Relaxed structures from a DFT study of interstitial Ga near the interface of amorphous HfO2 on amorphous InGaZn4O7

They can include metastable forms and reference structures, such as a clean host or a free molecule. Learned potentials proposed many of the starting structures, and made any amorphous part.

A periodic cell (Ga12Hf40In11O157Zn44, charge +3), relaxed in HSE06:
264
Lattice="11 0 0 0 11 0 0 0 26.5684" pbc="T T T"
O 4.37 8.554 0.036
O 2.916 6.37 0.601
O 10.903 7.101 0.57
In 1.469 2.542 0.878
O 9.678 9.497 0.914
O 6.699 8.964 0.972
O 1.881 9.981 1.111
Zn 0.073 10.813 1.147
Zn 7.317 7.122 1.168
O 6.146 5.568 1.34
O 1.138 4.478 1.426
Zn 2.86 8.336 1.38
Zn 5.882 1.787 1.498
O 5.156 10.97 1.532
In 7.931 10.487 1.632
Zn 4.388 6.007 1.991
Zn 3.295 0.06 2.097
O 10.843 1.584 2.051
Zn 10.137 7.885 2.225
O 7.793 1.425 2.308
O 2.609 1.851 2.459
O 5.371 3.261 2.601
Zn 5.48 9.142 2.598
O 8.873 4.121 2.698
Zn 6.9 4.383 2.732
Ga 9.27 2.362 2.801
O 8.397 7.245 2.818
O 4.138 7.806 2.827
Zn 1.426 5.174 3.171
O 3.404 5.418 3.596
O 7.011 9.949 3.608
Zn 0.958 1.856 3.744
In 3.712 3.217 3.749
O 0.089 6.516 3.658
O 10.258 9.187 3.912
O 3.948 10.561 3.955
In 9.024 5.7 4.148
Zn 5.737 0.245 4.4
O 1.703 3.542 4.401
O 9.942 1.88 4.523
Zn 8.202 8.7 4.492
O 7.081 4.877 4.639
Ga 3.553 7.027 4.626
O 2.158 8.366 4.571
Zn 10.134 10.947 4.748
Ga 0.38 7.957 4.782
O 4.993 2.081 5.038
O 1.273 0.314 5.093
Ga 2.728 10.033 5.166
Zn 6.353 3.367 5.509
O 5.042 7.411 5.637
O 8.269 7.189 5.691
Zn 1.047 4.693 5.897
O 10.05 4.964 5.864
Zn 9.566 3.07 6.119
Zn 6.502 6.161 6.071
O 8.879 10.391 6.108
O 2.399 6.104 6.236
O 6 10.858 6.377
O 0.08 7.931 6.583
Ga 1.189 1.35 6.655
O 7.766 2.42 6.738
Zn 5.362 8.981 6.729
Zn 4.676 1.318 6.78
Ga 7.679 0.508 6.934
O 0.481 3.001 6.914
O 5.371 4.54 6.9
O 3.299 9.507 6.871
In 9.465 6.562 7.327
O 2.857 1.13 7.401
Zn 10.182 9.566 7.365
Zn 3.707 5.304 7.484
Zn 1.986 7.67 7.55
O 0.112 0.294 7.71
O 7.663 5.511 8.01
O 6.353 8.337 8.337
In 6.605 3.667 8.421
O 5.257 2.044 8.5
Ga 2.679 10.467 8.464
O 7.708 0.261 8.743
Zn 0.649 3.895 8.71
O 10.709 5.593 8.729
O 3.494 6.906 8.845
O 9.398 8.395 8.757
O 1.478 9.099 8.842
O 2.62 4.16 8.89
Zn 3.338 2.37 9.196
Ga 0.268 0.924 9.44
Zn 4.65 8.365 9.426
Zn 5.778 0.546 9.592
In 6.759 6.463 9.6
O 4.22 10.263 9.582
O 2.069 0.791 9.828
O 10.684 2.591 9.79
In 7.713 9.347 9.789
O 5.37 4.915 10.047
In 10.939 8.949 10.268
Zn 8.292 1.366 10.418
O 7.39 3.13 10.412
In 3.328 5.521 10.43
O 10.14 10.886 10.4
Ga 10.286 5.937 10.452
O 6.075 7.998 10.834
O 8.441 6.128 10.887
O 4.106 2.106 11.029
O 0.508 7.15 11.09
O 6.938 10.997 11.087
Zn 5.597 3.367 11.354
In 3.381 -0.001 11.498
O 8.938 8.877 11.492
Zn 8.442 4.275 11.633
Zn 10.767 2.641 11.734
O 10.437 4.57 11.702
O 1.644 9.824 11.901
O 2.329 4.623 12.061
O 3.732 6.909 12.093
Zn 2.07 7.964 12.133
Zn 9.407 10.625 12.233
O 9.103 1.611 12.316
Zn 2.776 2.698 12.348
Zn 8.333 7.379 12.529
Ga 5.201 7.955 12.524
O 4.747 9.745 12.581
O 1.052 1.876 12.922
Zn 6.406 10.802 12.925
Zn 0.603 5.444 13.027
O 5.202 4.017 13.194
O 3.776 0.967 13.437
O 6.568 7.06 13.422
O 8.223 4.124 13.584
Zn 3.533 5.139 13.583
Zn 1.064 10.887 13.559
O 6.58 1.611 13.824
O 1.398 7.119 13.755
Ga 8.295 2.292 13.871
O 9.532 6.676 13.936
O 10.217 9.998 13.887
Zn 6.537 5.123 13.976
Zn 10.758 8.132 14.258
O 7.183 9.636 14.326
O 2.994 3.234 14.373
Zn 4.114 10.273 14.539
Hf 4.834 2.261 14.649
O 10.948 4.276 14.61
O 4.556 8.214 14.729
O 2.219 9.715 14.772
Hf 1.177 2.718 14.905
O 9.281 1.532 15.236
Hf 9.297 5.236 15.343
Hf 2.632 7.705 15.341
O 3.145 5.766 15.435
Hf 8.761 10.395 15.377
O 1.047 0.862 15.472
Hf 6.535 7.881 15.498
O 7.309 5.938 15.638
O 4.753 0.7 16.009
O 5.133 3.761 16.102
O 0.667 8.072 16.116
O 8.504 8.418 16.147
O 8.145 3.748 16.245
Hf 1.339 10.232 16.618
O 7.562 0.436 16.676
O 10.283 10.099 16.662
O 1.828 3.411 16.752
O 5.385 6.549 17.014
O 5.906 9.106 17.022
Hf 3.493 4.668 17.123
O 9.853 6.084 17.146
O 2.961 8.78 17.082
Hf 8.716 2.088 17.286
Hf 6.632 4.741 17.397
Hf 10.082 8.114 17.402
Hf 5.782 0.087 17.637
O 10.203 3.524 17.851
O 1.756 0.813 17.988
Hf 4.495 7.949 18.142
O 7.316 2.943 18.45
O 3.001 6.264 18.361
O 10.12 0.998 18.544
Hf 0.915 2.7 18.458
O 4.978 4.347 18.564
O 0.593 9.352 18.591
O 7.731 5.879 18.823
O 4.674 9.892 18.942
O 2.557 3.794 19.043
O 8.814 8.628 18.99
O 7.335 0.417 19.138
O 4.933 1.492 19.147
Hf 9.631 5.142 19.175
Ga 0.858 0.101 19.416
O 0.293 6.803 19.458
Hf 9.007 10.612 19.711
O 5.615 7.443 19.839
Hf 1.946 5.586 20.046
Hf 4.264 3.187 20.078
O 0.323 4.218 20.094
Hf 7.651 7.553 20.28
O 0.853 1.722 20.429
O 8.862 3.641 20.406
Hf 0.988 8.504 20.411
Hf 7.292 2.125 20.522
O 2.292 10.344 20.521
Hf 4.375 10.984 20.552
O 2.709 7.516 20.749
O 10.807 10.225 20.893
O 9.033 1.177 21.021
O 9.091 6.354 20.966
O 5.911 3.527 21.122
O 3.426 1.627 21.345
O 3.413 4.811 21.281
O 8.278 9.534 21.335
O 6.145 0.543 21.425
Hf 10.318 2.756 21.49
Hf 4.692 7.409 21.702
O 4.694 9.469 21.883
Hf 1.741 0.676 22.134
O 6.712 7.971 22.159
O 10.972 8.043 22.155
O 1.22 5.843 22.289
O 5.692 5.901 22.6
O 7.563 2.501 22.72
Hf 6.571 10.037 22.7
O 1.418 2.971 22.783
Hf 9.977 6.133 22.787
O 10.847 1.002 22.931
Hf 9.909 9.904 22.868
O 10.147 4.099 22.96
Hf 6.362 4.086 23.104
Hf 2.634 4.462 23.127
O 1.72 9.739 23.113
O 3.6 7.395 23.41
Hf 1.588 7.673 23.49
O 4.431 3.481 23.647
O 8.133 5.461 23.58
O 8.259 10.803 23.611
O 8.942 8.06 23.693
O 2.311 0.975 24.035
Hf 7.049 7.118 24.15
O 5.68 0.621 24.26
O 6.116 8.94 24.49
Hf 7.647 1.463 24.648
Hf 0.452 2.308 24.593
O 10.967 6.734 24.577
O 2.368 5.684 24.729
Zn 9.075 4.053 24.819
O 10.741 9.69 24.759
Hf 4.05 1.885 24.953
O 9.486 2.063 25.016
O 7.107 3.509 25.042
O 5.591 6.041 25.22
O 2.059 8.3 25.35
Hf 1.863 10.342 25.283
O 2.315 2.994 25.542
Hf 3.883 7.049 25.468
O 10.931 4.101 25.584
Hf 9.838 8.133 25.716
O 3.692 0.033 25.852
O 8.126 7.142 25.937
O 0.763 0.902 26.13
Hf 5.563 10.151 26.116
O 7.274 0.356 26.327
Hf 1.025 5.636 26.348
Zn 5.91 4.381 26.366
O 5.031 2.622 26.465

A periodic cell (Ga12Hf40In11O157Zn44, charge +3), relaxed in HSE06:
264
Lattice="11 0 0 0 11 0 0 0 26.5684" pbc="T T T"
O 4.371 8.56 0.052
O 2.919 6.378 0.614
O 10.911 7.095 0.58
In 1.468 2.541 0.862
O 9.677 9.489 0.927
O 6.707 8.956 0.965
O 1.871 9.982 1.125
Zn 0.065 10.817 1.13
Zn 7.315 7.112 1.163
O 6.143 5.559 1.344
O 1.159 4.474 1.432
Zn 2.847 8.336 1.378
Zn 5.886 1.783 1.496
O 5.162 10.965 1.538
In 7.93 10.484 1.626
O 10.844 1.582 2.048
Zn 4.385 6.003 1.988
Zn 3.295 0.058 2.085
Zn 10.139 7.885 2.225
O 7.793 1.417 2.313
O 2.608 1.85 2.449
O 5.385 3.244 2.623
Zn 5.479 9.137 2.579
O 8.877 4.115 2.69
Zn 6.905 4.378 2.726
Ga 9.272 2.356 2.794
O 8.398 7.234 2.818
O 4.138 7.803 2.83
Zn 1.432 5.164 3.178
O 3.408 5.41 3.601
O 7.008 9.937 3.607
Zn 0.961 1.845 3.735
In 3.711 3.205 3.743
O 0.091 6.502 3.664
O 10.256 9.171 3.919
O 3.94 10.559 3.955
In 9.033 5.686 4.14
Zn 5.733 0.232 4.393
O 1.706 3.527 4.41
O 9.94 1.872 4.519
Zn 8.194 8.669 4.463
O 7.091 4.864 4.639
Ga 3.563 7.028 4.609
O 2.157 8.354 4.576
Zn 10.127 10.938 4.73
Ga 0.379 7.943 4.785
O 4.988 2.066 5.041
O 1.267 0.303 5.094
Ga 2.723 10.025 5.161
Zn 6.346 3.354 5.49
O 5.04 7.397 5.643
O 8.27 7.177 5.688
Zn 1.047 4.674 5.902
O 10.052 4.949 5.863
Zn 9.562 3.057 6.109
Zn 6.505 6.148 6.059
O 8.887 10.397 6.109
O 2.39 6.089 6.247
O 6 10.847 6.381
O 0.077 7.919 6.587
Ga 1.184 1.331 6.657
O 7.762 2.413 6.74
Zn 5.364 8.972 6.721
Zn 4.671 1.304 6.779
Ga 7.679 0.503 6.928
O 0.469 2.978 6.924
O 5.374 4.528 6.893
O 3.295 9.493 6.868
In 9.468 6.54 7.318
Zn 10.174 9.555 7.35
O 2.854 1.116 7.405
Zn 3.71 5.292 7.472
Zn 1.99 7.653 7.542
O 0.134 0.264 7.73
O 7.669 5.494 8.009
O 6.356 8.322 8.332
In 6.61 3.651 8.405
O 5.261 2.028 8.502
Ga 2.682 10.446 8.461
O 7.725 0.25 8.741
Zn 0.653 3.869 8.714
O 10.695 5.558 8.731
O 9.392 8.379 8.745
O 2.622 4.139 8.881
O 3.5 6.883 8.853
O 1.498 9.064 8.859
Zn 3.341 2.351 9.189
Zn 4.652 8.345 9.414
Ga 0.288 0.896 9.458
Zn 5.804 0.522 9.566
In 6.759 6.44 9.593
O 4.243 10.25 9.561
O 2.091 0.768 9.836
O 10.734 2.566 9.839
In 7.707 9.326 9.777
O 5.371 4.894 10.033
In 10.919 8.909 10.242
Zn 8.298 1.367 10.408
O 7.396 3.122 10.405
In 3.332 5.481 10.421
O 10.17 10.856 10.422
Ga 10.272 5.892 10.451
O 6.084 7.978 10.83
O 8.434 6.103 10.893
O 4.092 2.114 11.035
O 0.496 7.115 11.085
O 6.957 10.987 11.088
Zn 5.603 3.357 11.345
In 3.429 0.002 11.478
O 8.924 8.852 11.481
Zn 8.433 4.257 11.653
O 10.432 4.545 11.725
Zn 10.788 2.618 11.786
O 1.704 9.797 11.861
O 2.308 4.612 12.062
O 3.749 6.882 12.093
Zn 2.095 7.933 12.053
Zn 9.344 10.609 12.215
O 9.105 1.614 12.305
Zn 2.789 2.682 12.388
Zn 8.308 7.362 12.524
Ga 5.204 7.96 12.511
O 4.759 9.745 12.552
Zn 6.396 10.806 12.927
Zn 0.593 5.518 13.003
O 1.031 1.8 13.058
O 5.209 4.03 13.169
O 3.804 0.973 13.438
Zn 1.039 10.807 13.418
O 6.539 7.061 13.451
O 8.219 4.125 13.606
Zn 3.546 5.167 13.558
O 1.397 7.221 13.72
O 6.578 1.616 13.805
Ga 8.291 2.288 13.86
O 9.543 6.694 13.909
O 10.221 10.029 13.86
Zn 6.519 5.111 14.031
O 3.017 3.242 14.347
Zn 10.737 8.163 14.286
O 7.193 9.633 14.322
O 10.985 4.346 14.611
Zn 4.108 10.337 14.573
Hf 4.86 2.301 14.658
O 4.53 8.339 14.737
Hf 1.178 2.807 14.923
O 2.119 9.986 14.871
O 9.264 1.51 15.209
Hf 9.305 5.278 15.348
Hf 2.616 7.787 15.309
O 3.184 5.882 15.382
Hf 8.763 10.386 15.384
Hf 6.543 7.902 15.508
O 7.32 5.948 15.666
O 4.783 0.757 16.03
O 5.21 3.829 16.046
O 0.684 8.039 16.115
O 8.514 8.398 16.146
O 0.859 1.345 16.192
O 8.252 3.762 16.278
O 10.323 10.059 16.599
O 7.608 0.417 16.709
O 1.958 3.64 16.674
Hf 1.337 10.305 16.742
O 5.335 6.53 17.01
O 5.918 9.108 17.029
Hf 3.588 4.837 17.119
O 2.956 8.819 17.067
O 9.879 6.059 17.152
Hf 8.811 2.073 17.28
Hf 6.689 4.711 17.422
Hf 10.121 8.086 17.42
Hf 5.806 0.102 17.663
O 10.315 3.431 17.953
Hf 1.102 2.509 18.126
Hf 4.487 7.971 18.149
O 2.034 0.647 18.198
O 7.363 2.897 18.415
O 3.021 6.315 18.407
O 10.18 0.852 18.512
O 5.005 4.322 18.55
O 0.603 9.353 18.594
O 7.744 5.864 18.826
O 4.674 9.9 18.939
O 2.5 3.769 19.042
O 8.822 8.608 18.983
O 7.32 0.379 19.159
O 4.965 1.494 19.163
Hf 9.666 5.098 19.212
O 0.3 6.826 19.42
Ga 0.831 0.114 19.503
Hf 8.998 10.584 19.724
O 5.611 7.442 19.834
Hf 4.235 3.18 20.068
Hf 1.911 5.556 20.085
O 0.25 4.368 20.322
Hf 7.658 7.534 20.278
O 0.855 1.767 20.394
O 8.827 3.643 20.413
Hf 0.988 8.494 20.422
Hf 7.273 2.1 20.522
O 2.281 10.32 20.605
Hf 4.36 10.975 20.56
O 2.689 7.5 20.8
O 10.789 10.202 20.909
O 9.04 1.187 20.975
O 9.093 6.349 20.979
O 5.896 3.514 21.111
O 3.431 1.631 21.338
O 3.411 4.796 21.283
O 8.274 9.51 21.342
O 6.133 0.524 21.438
Hf 10.335 2.775 21.454
Hf 4.688 7.391 21.704
O 4.699 9.45 21.875
Hf 1.742 0.709 22.147
O 6.713 7.944 22.159
O 10.979 8.017 22.161
O 1.248 5.838 22.338
O 5.678 5.883 22.61
O 7.548 2.471 22.712
Hf 6.577 10.01 22.695
O 1.451 2.964 22.787
Hf 10.009 6.083 22.782
O 10.845 1.018 22.925
Hf 9.924 9.881 22.894
O 10.168 4.044 23.018
Hf 6.368 4.068 23.089
Hf 2.659 4.451 23.152
O 1.669 9.748 23.152
O 3.617 7.415 23.428
Hf 1.6 7.668 23.497
O 8.144 5.447 23.568
O 8.262 10.796 23.6
O 4.449 3.465 23.654
O 8.947 8.06 23.706
O 2.33 0.972 24.038
Hf 7.059 7.101 24.148
O 5.673 0.61 24.279
O 6.124 8.928 24.493
Hf 7.649 1.451 24.638
Hf 0.43 2.335 24.578
O 10.97 6.724 24.581
O 2.386 5.688 24.747
Zn 9.061 4.051 24.848
O 10.719 9.7 24.797
Hf 4.052 1.878 24.963
O 9.477 2.057 25.038
O 7.1 3.499 25.035
O 5.597 6.046 25.232
Hf 1.851 10.346 25.279
O 2.058 8.302 25.362
O 2.311 3.011 25.519
Hf 3.892 7.057 25.477
O 10.918 4.102 25.619
Hf 9.838 8.117 25.721
O 3.685 0.032 25.871
O 8.133 7.113 25.94
O 0.76 0.917 26.122
Hf 5.562 10.15 26.109
O 7.272 0.353 26.328
Zn 5.905 4.378 26.358
Hf 1.033 5.634 26.354
O 5.017 2.628 26.483

A periodic cell (Ga12Hf40In11O157Zn44, charge +2, net moment 1 μB), relaxed in HSE06:
264
Lattice="11 0 0 0 11 0 0 0 26.5684" pbc="T T T"
O 4.368 8.55 0.025
O 2.914 6.361 0.594
O 10.898 7.097 0.563
In 1.473 2.539 0.884
O 9.679 9.495 0.901
O 6.694 8.964 0.973
O 1.885 9.976 1.091
Zn 7.316 7.122 1.173
Zn 0.074 10.81 1.159
O 6.146 5.569 1.327
O 1.131 4.477 1.418
Zn 2.869 8.334 1.39
Zn 5.877 1.787 1.508
O 5.154 10.971 1.522
In 7.935 10.482 1.639
O 10.842 1.585 2.042
Zn 4.391 5.996 1.996
Zn 3.297 0.056 2.106
Zn 10.136 7.88 2.229
O 7.79 1.429 2.288
O 2.612 1.844 2.458
O 5.353 3.276 2.577
Zn 5.482 9.138 2.621
O 8.869 4.123 2.683
Zn 6.895 4.38 2.729
Ga 9.266 2.365 2.798
O 8.394 7.246 2.81
O 4.142 7.798 2.816
Zn 1.418 5.171 3.17
O 3.399 5.413 3.588
O 0.086 6.521 3.643
O 7.016 9.954 3.605
Zn 0.953 1.854 3.746
In 3.712 3.218 3.76
O 10.264 9.188 3.898
O 3.959 10.545 3.949
In 9.019 5.703 4.144
Zn 5.744 0.251 4.405
O 1.692 3.544 4.389
O 9.938 1.878 4.514
O 2.161 8.364 4.549
Zn 8.211 8.723 4.524
O 7.076 4.878 4.629
Ga 3.545 7.01 4.638
Zn 10.143 10.946 4.746
Ga 0.383 7.957 4.774
O 5.002 2.079 5.03
O 1.276 0.308 5.085
Ga 2.732 10.025 5.162
Zn 6.365 3.365 5.516
O 5.051 7.412 5.616
O 8.272 7.188 5.686
Zn 1.05 4.692 5.893
O 10.054 4.965 5.856
Zn 9.572 3.07 6.12
Zn 6.503 6.159 6.073
O 8.877 10.367 6.092
O 2.412 6.104 6.22
O 6 10.853 6.377
Ga 1.194 1.347 6.65
O 0.09 7.929 6.577
O 7.774 2.41 6.733
Zn 5.363 8.973 6.721
Zn 4.683 1.323 6.781
Ga 7.685 0.499 6.925
O 0.487 3 6.91
O 5.376 4.537 6.9
O 3.295 9.489 6.868
In 9.472 6.557 7.324
O 2.861 1.117 7.394
Zn 10.193 9.562 7.361
Zn 3.707 5.293 7.484
Zn 1.993 7.674 7.546
O 0.102 0.299 7.702
O 7.677 5.503 8.003
O 6.357 8.328 8.328
In 6.623 3.654 8.416
O 5.256 2.039 8.507
Ga 2.685 10.464 8.462
O 7.716 0.254 8.737
Zn 0.651 3.893 8.706
O 10.721 5.596 8.733
O 3.486 6.904 8.842
O 9.408 8.395 8.756
O 1.478 9.103 8.845
O 2.621 4.154 8.889
Zn 3.343 2.367 9.197
Ga 0.269 0.924 9.434
Zn 4.653 8.36 9.406
Zn 5.79 0.532 9.58
In 6.759 6.452 9.589
O 4.224 10.259 9.585
O 2.071 0.793 9.825
O 10.68 2.591 9.79
In 7.718 9.338 9.78
O 5.367 4.914 10.061
In 10.938 8.947 10.266
Zn 8.302 1.367 10.407
O 7.394 3.125 10.425
In 3.325 5.518 10.428
O 10.148 10.891 10.407
Ga 10.288 5.936 10.452
O 6.074 7.998 10.826
O 8.443 6.129 10.891
O 4.098 2.107 11.044
O 0.507 7.15 11.106
O 6.95 10.997 11.089
Zn 5.596 3.364 11.352
In 3.388 0.002 11.495
O 8.941 8.878 11.497
Zn 8.442 4.276 11.633
Zn 10.765 2.64 11.731
O 10.434 4.571 11.71
O 1.655 9.828 11.915
O 2.321 4.629 12.072
O 3.735 6.897 12.124
Zn 2.075 7.964 12.13
Zn 9.399 10.627 12.231
O 9.106 1.613 12.327
Zn 2.769 2.706 12.347
Zn 8.331 7.377 12.522
Ga 5.207 7.957 12.502
O 4.751 9.744 12.593
O 1.049 1.882 12.931
Zn 6.41 10.805 12.921
Zn 0.614 5.447 13.02
O 5.204 4.014 13.208
O 6.564 7.072 13.428
O 3.778 0.967 13.454
O 8.227 4.132 13.597
Zn 3.541 5.153 13.579
Zn 1.066 10.893 13.556
O 6.583 1.61 13.838
O 1.394 7.129 13.762
Ga 8.294 2.296 13.869
O 9.521 6.688 13.947
O 10.215 10.007 13.894
Zn 6.538 5.133 13.97
Zn 10.755 8.14 14.248
O 7.176 9.643 14.339
O 2.994 3.241 14.38
Zn 4.116 10.274 14.541
Hf 4.832 2.265 14.649
O 10.951 4.287 14.621
O 4.551 8.226 14.762
O 2.217 9.725 14.784
Hf 1.176 2.726 14.904
O 9.274 1.541 15.245
Hf 9.293 5.242 15.339
Hf 2.627 7.711 15.344
O 3.14 5.773 15.443
Hf 8.759 10.402 15.378
O 1.039 0.873 15.482
Hf 6.53 7.889 15.498
O 7.301 5.944 15.642
O 4.755 0.708 16.024
O 5.128 3.763 16.115
O 0.66 8.081 16.12
O 8.5 8.426 16.151
O 8.141 3.758 16.256
Hf 1.331 10.238 16.619
O 7.563 0.438 16.687
O 10.276 10.107 16.669
O 1.826 3.417 16.758
O 5.378 6.546 17.024
O 5.908 9.107 17.035
Hf 3.49 4.672 17.125
O 2.95 8.782 17.095
O 9.847 6.088 17.152
Hf 8.714 2.095 17.286
Hf 6.625 4.745 17.398
Hf 10.076 8.119 17.399
Hf 5.781 0.089 17.642
O 10.201 3.528 17.853
O 1.756 0.816 17.993
Hf 4.49 7.953 18.143
O 2.997 6.265 18.37
O 10.118 1.005 18.547
Hf 0.912 2.702 18.459
O 7.309 2.94 18.453
O 4.974 4.352 18.574
O 0.584 9.356 18.596
O 7.726 5.881 18.828
O 4.667 9.895 18.946
O 2.554 3.793 19.05
O 8.81 8.629 18.992
O 7.33 0.413 19.148
O 4.931 1.494 19.152
Hf 9.628 5.147 19.174
Ga 0.856 0.104 19.419
O 0.292 6.803 19.462
Hf 9.006 10.613 19.71
O 5.611 7.448 19.84
Hf 4.262 3.19 20.081
O 0.32 4.218 20.096
Hf 1.942 5.585 20.051
Hf 7.647 7.556 20.281
O 0.852 1.723 20.431
O 8.86 3.642 20.403
Hf 0.987 8.506 20.413
Hf 7.29 2.126 20.524
O 2.291 10.344 20.52
Hf 4.372 10.987 20.556
O 2.707 7.518 20.754
O 10.806 10.227 20.897
O 9.031 1.177 21.021
O 9.087 6.357 20.964
O 5.908 3.526 21.125
O 3.41 4.808 21.285
O 8.275 9.536 21.334
O 6.141 0.546 21.429
O 3.421 1.626 21.351
Hf 10.315 2.757 21.49
Hf 4.69 7.412 21.703
O 4.691 9.471 21.886
Hf 1.737 0.67 22.136
O 6.709 7.975 22.159
O 10.97 8.041 22.152
O 1.218 5.841 22.285
O 5.693 5.9 22.585
O 7.563 2.506 22.719
Hf 6.568 10.042 22.704
O 1.41 2.967 22.784
Hf 9.973 6.137 22.787
O 10.844 0.999 22.931
Hf 9.907 9.903 22.869
O 10.14 4.106 22.951
Hf 6.362 4.089 23.107
Hf 2.629 4.456 23.129
O 1.721 9.732 23.107
O 3.6 7.392 23.41
Hf 1.587 7.671 23.487
O 4.429 3.48 23.644
O 8.13 5.464 23.578
O 8.26 10.807 23.607
O 8.939 8.062 23.689
O 2.305 0.969 24.036
O 5.683 0.621 24.249
Hf 7.047 7.121 24.151
O 6.12 8.942 24.489
Hf 0.453 2.298 24.598
O 10.964 6.734 24.57
Hf 7.644 1.461 24.654
O 2.363 5.68 24.723
Zn 9.078 4.051 24.814
O 10.743 9.685 24.753
Hf 4.051 1.879 24.947
O 9.486 2.061 25.013
O 7.113 3.51 25.041
O 5.589 6.032 25.204
O 2.055 8.291 25.347
Hf 1.866 10.335 25.295
O 2.319 2.989 25.54
Hf 3.881 7.04 25.469
O 10.934 4.099 25.571
Hf 9.835 8.135 25.718
O 3.696 0.027 25.841
O 8.121 7.145 25.933
O 0.762 0.896 26.129
Hf 5.566 10.146 26.125
O 7.285 0.342 26.317
Hf 1.024 5.635 26.348
Zn 5.914 4.374 26.37
O 5.043 2.608 26.45
